Calculated properties

Formula  Symmetry  Case  Functional  Density of states within about 0.2 eV of the Fermi energy [states/eV per atom]
monoclinic Co3IrTe8  C2/m  sheet, 1L nanosheet  r2SCAN meta-GGA  0.489